DFT results

Q: What does r2SCAN give for Pt2Cu2AsPS4 (#8) (under 8 GPa pressure)?
A: The unit-cell edge length a is 15.44 Å, the b-axis lattice constant is 3.656 Å, the c is 5.706 Å, the crystallographic density Dx is 7.745 g cm⁻³, the mean nearest-neighbour distance is 2.214 Å and the minimum distance from Cu to its nearest neighbors is 2.183 Å.

Task: estimate the r2SCAN result for Sr2Ga2Al2TeS7 (#8) (+1.2% uniaxial strain parallel to [100]).
Answer: unit-cell edge length a 10.99 Å, b-axis lattice constant 10.62 Å, c 6.033 Å, crystallographic density Dx 3.401 g cm⁻³, mean nearest-neighbour distance 2.411 Å and minimum distance from S to its nearest neighbors 2.265 Å

Task: estimate the r2SCAN result for Lu2BiTe (#12).
Answer: unit-cell edge length a 7.508 Å, b-axis lattice constant 4.333 Å, c 7.458 Å, crystallographic density Dx 9.972 g cm⁻³, mean nearest-neighbour distance 3.053 Å and mean interatomic distance between lutetium and its 6 nearest neighbouring atoms 3.057 Å

Q: What does HSE06 give for ZnSc2SnN4 (#82)?
A: The unit-cell edge length a is 4.805 Å, the c is 9.666 Å, the crystallographic density Dx is 4.910 g cm⁻³ and the mean nearest-neighbour distance is 2.076 Å.

Q: What does PBEsol give for PdSe (#131) (under 6 GPa pressure)?
A: The unit-cell edge length a is 3.512 Å, the c is 6.491 Å, the crystallographic density Dx is 7.692 g cm⁻³, the mean nearest-neighbour distance is 2.391 Å, the minimum distance from Pd to its nearest neighbors is 2.391 Å and the maximum first-shell bond length around palladium is 2.391 Å.
Experiment gives PdSe (P42/m) at ambient pressure a density of 7.8 g/cm³.

Task: estimate the r2SCAN result for ordered Sc0.25Al0.75N (#38) (biaxially strained by -1% in the (010) plane).
Answer: unit-cell edge length a 3.142 Å, b-axis lattice constant 6.437 Å, c 8.922 Å, crystallographic density Dx 3.348 g cm⁻³, mean nearest-neighbour distance 1.908 Å and minimum distance from Sc to its nearest neighbors 2.014 Å

Q: What does r2SCAN give for NbVO5 (Ama2)?
A: The unit-cell edge length a is 9.473 Å, the b-axis lattice constant is 7.724 Å, the c is 7.760 Å, the crystallographic density Dx is 2.619 g cm⁻³, the mean nearest-neighbour distance is 1.701 Å and the minimum distance from V to its nearest neighbors is 1.698 Å.

Q: What does r2SCAN give for In4P2AsSb (#121)?
A: The unit-cell edge length a is 6.116 Å, the c is 12.24 Å, the crystallographic density Dx is 5.208 g cm⁻³ and the mean nearest-neighbour distance is 2.623 Å.

Task: estimate the r2SCAN result for TaVGe (#129).
Answer: unit-cell edge length a 3.587 Å, c 7.068 Å, crystallographic density Dx 11.12 g cm⁻³, mean nearest-neighbour distance 2.579 Å and minimum distance from V to any other atom 2.536 Å

Task: estimate the r2SCAN result for ordered W0.25Mo0.75C (#25).
Answer: unit-cell edge length a 2.823 Å, b-axis lattice constant 5.822 Å, c 5.042 Å, crystallographic density Dx 10.41 g cm⁻³ and mean nearest-neighbour distance 2.190 Å

Q: What does r2SCAN give for Pd3Au2Sn (#10)?
A: The unit-cell edge length a is 4.227 Å, the b-axis lattice constant is 3.840 Å, the c is 6.487 Å, the crystallographic density Dx is 13.87 g cm⁻³, the mean nearest-neighbour distance is 2.788 Å and the mean interatomic distance between gold and its 12 nearest neighbouring atoms is 2.873 Å.

Q: What does PBEsol give for AgCu2AsS4 (Pmn21)?
A: The unit-cell edge length a is 7.619 Å, the b-axis lattice constant is 6.404 Å, the c is 6.209 Å, the crystallographic density Dx is 4.803 g cm⁻³ and the mean nearest-neighbour distance is 2.274 Å.